Crystal  Case  Functional  Remark  Internuclear distance of the carbon-hydrogen bond [Å]  Height z (z = 0 at the top heavy atom of the adsorbate-free surface) [Å]
amorphous Al₂O₃ with 7.2 OH groups/nm²  C atom (bonded to H and 2 C; C-C 1.38 to 1.43 Å; one of 4 alike) of adsorbed MgCp2 (with a ligand detached from its metal), coverage 0.90 per nm²  r²SCAN+rVV10  one small patch, and a learned potential made the glass; the surface is metastable, as it has a lower form; partly dissociated, with a bond stretched by over 18%; a bond of the surface opens  1.08  1.8